Q: What does DFT-HSE06 give for a defect pair of a silicon-on-nitrogen antisite defect and a substitutional carbon impurity at the nitrogen site (SiN–CN) in beta-Si$_{3}$N$_{4}$ (space group P6$_{3}$/m, no. 176) (in its lowest form at each charge) (remark: the pair may not be bound; not checked against measurements)?
A: The relaxation volume for q = -2, E$_{F}$ at the VBM is 15.7 Å³, the relaxation volume ΔV$_{rel}$ of the -2 charge state, Fermi energy at the conduction band edge is 11.2 Å³, the ∂E^f/∂ε$_{biax}$, (001) plane, tensile ε > 0, q = -2, E$_{F}$ = VBM is -312 meV/%, the rate of change of the formation energy with uniaxial-stress tensile strain along [100], q = -2, Fermi energy at the valence band edge, lowest value over orientations is -252 meV/% and the max ∂E$_{form}$/∂ε for [100] uniaxial stress, tension positive, maximum taken over orientations, charge state q = -2, ε$_{F}$ = VBM is 138 meV/%.

Q: What does DFT-r2SCAN give for a defect pair of an antimony-site vacancy and a substitutional beryllium impurity at the gallium site (VSb–BeGa) in zincblende GaSb (in its lowest form at each charge) (remark: not checked against measurements)?
A: The relaxation volume for q = +2, E$_{F}$ at the VBM is 16.3 Å³, the relaxation volume ΔV$_{rel}$ of the +2 charge state, Fermi energy at the conduction band edge is 61.5 Å³, the ∂E^f/∂ε$_{biax}$, (001) plane, tensile ε > 0, q = +2, E$_{F}$ = VBM is -63 meV/%, the rate of change of the formation energy with uniaxial-stress tensile strain along [110], q = +2, Fermi energy at the valence band edge, lowest value over orientations is -34 meV/% and the max ∂E$_{form}$/∂ε for [110] uniaxial stress, tension positive, maximum taken over orientations, charge state q = +2, ε$_{F}$ = VBM is -27 meV/%.

Q: What does DFT-HSE06 give for a defect pair of a substitutional zirconium impurity at the aluminum site and a substitutional beryllium impurity at the aluminum site (ZrAl–BeAl) in 2H-AlN (in its lowest form at each charge) (remark: not checked against measurements)?
A: The relaxation volume ΔV$_{rel}$ of the 0 charge state is 3.4 Å³, the dE_f/dε for biaxial strain in the (001) plane, tension positive, q = 0 is -151 meV/%, the minimum ∂E$_{form}$/∂ε over orientations, uniaxial tension along [100] with lateral relaxation, charge state 0 is -55 meV/% and the strain derivative of the defect formation energy for uniaxial stress along [100] (tensile strain positive), charge state 0, maximum over defect orientations is -51 meV/%.

Q: What does DFT-HSE06 give for Hf on Ga's site next to Li on Ga's site in β-Ga2O3 (space group C2/m) (in its lowest form at each charge) (remark: not checked against measurements)?
A: The relaxation volume for q = +1, E$_{F}$ at the VBM is 10.3 Å³ and the relaxation volume ΔV$_{rel}$ of the +1 charge state, Fermi energy at the conduction band edge is 17.7 Å³.

Task: estimate the DFT-r2SCAN result for a defect pair of a substitutional yttrium impurity at the zirconium site and a substitutional carbon impurity at the oxygen site (YZr–CO) in monoclinic ZrO$_{2}$ (space group P2$_{1}$/c, no. 14) (in its lowest form at each charge) (remark: not checked against measurements).
Answer: relaxation volume for q = +3, E$_{F}$ at the VBM 15.6 Å³, relaxation volume ΔV$_{rel}$ of the +3 charge state, Fermi energy at the conduction band edge 15.9 Å³, ∂E^f/∂ε$_{biax}$, (001) plane, tensile ε > 0, q = +3, E$_{F}$ = VBM -82 meV/% and strain derivative of the defect formation energy under uniaxial tension along [100], charge state +3, Fermi level at the VBM -78 meV/%

Task: estimate the DFT-HSE06 result for a defect pair of a substitutional scandium impurity at the silicon site and a substitutional boron impurity at the silicon site (ScSi–BSi) in 4H-SiC (in its lowest form at each charge) (remark: not checked against measurements).
Answer: relaxation volume ΔV$_{rel}$ of the 0 charge state -0.4 Å³, dE_f/dε for biaxial strain in the (001) plane, tension positive, q = 0 28 meV/%, minimum ∂E$_{form}$/∂ε over orientations, uniaxial tension along [100] with lateral relaxation, charge state 0 -98 meV/% and strain derivative of the defect formation energy for uniaxial stress along [100] (tensile strain positive), charge state 0, maximum over defect orientations 139 meV/%

Q: What does DFT-PBEsol give for an interstitial antimony atom (Sb$_{i}$) in zincblende GaP (in the lowest form on its migration path) (remark: a rival form or path lies close; not checked against measurements)?
A: The relaxation volume for q = -1, E$_{F}$ at the VBM is 34.7 Å³ and the relaxation volume ΔV$_{rel}$ of the -1 charge state, Fermi energy at the conduction band edge is 38.1 Å³.

Q: What does DFT-r2SCAN give for a defect pair of an interstitial lithium atom and a substitutional boron impurity at the silicon site (Li$_{i}$–B$_{Si}$) in alpha-quartz SiO$_{2}$ (space group P3$_{2}$21, no. 154) (in its lowest form at each charge) (remark: not checked against measurements)?
A: The relaxation volume for q = +1, E$_{F}$ at the VBM is 0.0 Å³ and the relaxation volume ΔV$_{rel}$ of the +1 charge state, Fermi energy at the conduction band edge is 14.9 Å³.

Task: estimate the DFT-r2SCAN result for a defect pair of an oxygen-site vacancy and a substitutional gallium impurity at the germanium site (VO–GaGe) in argutite (GeO$_{2}$) (in its lowest form at each charge) (remark: not checked against measurements).
Answer: relaxation volume for q = -1, E$_{F}$ at the VBM 4.1 Å³, relaxation volume ΔV$_{rel}$ of the -1 charge state, Fermi energy at the conduction band edge -4.2 Å³, ∂E^f/∂ε$_{biax}$, (001) plane, tensile ε > 0, q = -1, E$_{F}$ = VBM -143 meV/% and strain derivative of the defect formation energy under uniaxial tension along [100], charge state -1, Fermi level at the VBM -38 meV/%

Task: estimate the DFT-r2SCAN result for a defect pair of an interstitial lithium atom and a substitutional iron impurity at the gallium site (Li$_{i}$–Fe$_{Ga}$) in wurtzite GaN (space group P6$_{3}$mc, no. 186) (in its lowest form at each charge) (remark: not checked against measurements).
Answer: relaxation volume for q = +1, E$_{F}$ at the VBM 6.2 Å³, relaxation volume ΔV$_{rel}$ of the +1 charge state, Fermi energy at the conduction band edge 11.9 Å³, ∂E^f/∂ε$_{biax}$, (001) plane, tensile ε > 0, q = +1, E$_{F}$ = VBM -154 meV/%, rate of change of the formation energy with uniaxial-stress tensile strain along [100], q = +1, Fermi energy at the valence band edge, lowest value over orientations -53 meV/% and max ∂E$_{form}$/∂ε for [100] uniaxial stress, tension positive, maximum taken over orientations, charge state q = +1, ε$_{F}$ = VBM -50 meV/%

Q: What does DFT-HSE06 give for a defect pair of an interstitial hydrogen atom and a substitutional yttrium impurity at the hafnium site (H$_{i}$–Y$_{Hf}$) in hafnium zirconium oxide (HfZrO$_{4}$) (space group Pc, no. 7) (an ordered alloy, in its lowest form at each charge) (remark: not checked against measurements)?
A: The relaxation volume ΔV$_{rel}$ of the 0 charge state is 8.0 Å³, the dE_f/dε for biaxial strain in the (001) plane, tension positive, q = 0 is -136 meV/% and the slope of defect formation energy vs. axial tensile strain, uniaxial stress in the [100] direction, q = 0 is -40 meV/%.

Q: What does DFT-r2SCAN give for an interstitial sulfur atom (S$_{i}$) in ScAl intermetallic (space group Pm$\bar{3}$m, no. 221) (most stable site, S next to 2 Al and 4 Sc) (remark: rough, from a coarse k-mesh)?
A: The defect relaxation volume is 24.9 Å³.